DFT results

We ran harmonic transition-state theory on r²SCAN+rVV10//rev-vdW-DF2 on the surface reaction MoO(NH₂)Cl₄(ads) → MoO(NH)Cl₄(ads) + H(ads) on the Mo/N-terminated (001) plane of β-Mo₂N (remark: the same calculation in rev-vdW-DF2 missed its lab check on barriers) and found that its log10(k_rev/s⁻¹) at 300 °C, per site at unit coverages is 3.4.
When Al(CH₃)₃* + RuCl₂(CO)₃* → Al(CH₃)₃Cl* + RuCl(CO)₃* on Ru(0001) is calculated with harmonic transition-state theory on optB88-vdW//rev-vdW-DF2 (remark: the same calculation in rev-vdW-DF2 missed its lab check on barriers; a bond is so stretched that an adsorbate may be little more than its pieces; only an estimate, as no saddle converged; further bonds break past the saddle), the log10(k_rev/s⁻¹) at 300 °C, per site at unit coverages is 0.5.
We ran harmonic transition-state theory on r²SCAN+rVV10//rev-vdW-DF2 on the reaction SiC* → C* + Si* on Si-terminated C54-TiSi2(111) (remark: the same calculation in rev-vdW-DF2 missed its lab check on barriers; the surface itself rearranges) and found that its log10(k_rev/s⁻¹) at 300 °C, per site at unit coverages is 6.1.
When the reaction HCl* → Cl* + H* on Si-terminated tetragonal MoSi2(112) precovered with 4.8 Si per nm² (1.24 nm² cell) is calculated with harmonic transition-state theory on RPBE//rev-vdW-DF2 (remark: an adsorbed state may be short-lived), the log10(k_rev/s⁻¹) at 300 °C, per site at unit coverages is -1.6.
We ran harmonic transition-state theory on optB88-vdW//rev-vdW-DF2 on the AlH(CH₃)₂Cl + RhCl₂ → AlH(CH₃)Cl + Rh(CH₃)Cl₂ reaction with all species adsorbed on Al/Rh-terminated RhAl(110) (remark: the same calculation in rev-vdW-DF2 missed its lab check on barriers; the barrier may be far too high, as the path may not begin at the reactant's lowest pose) and found that its log10(k_rev/s⁻¹) at 300 °C, per site at unit coverages is 3.3.
We ran harmonic transition-state theory on optB88-vdW//rev-vdW-DF2 on AlH₂(CH₂CHCH₂)(a) → AlH(CH₂CHCH₂)(a) + H(a) on IrAl(110)-Al/Ir (remark: the same calculation in rev-vdW-DF2 missed its lab check on barriers) and found that its log10(k_rev/s⁻¹) at 300 °C, per site at unit coverages is 12.4 and its log10 γ at 300 °C, γ = reaction probability per gas-surface collision is 0.0.
We ran harmonic transition-state theory on r²SCAN+rVV10//rev-vdW-DF2 on MoOCl₃* + AlH₃* → AlH₃Cl* + MoOCl₂* on Mo(110) (remark: the same calculation in rev-vdW-DF2 missed its lab check on barriers; a bond is so stretched that an adsorbate may be little more than its pieces; only an estimate, as no saddle converged; further bonds break past the saddle) and found that its log10(k_rev/s⁻¹) at 300 °C, per site at unit coverages is 5.7.
When CCNC* dissociation into C2* and CN* on the Al/Co-terminated CoAl(110) surface is calculated with harmonic transition-state theory on RPBE//rev-vdW-DF2 (remark: the program warned about an electronic state), the log10(k_rev/s⁻¹) at 300 °C, per site at unit coverages is 1.8.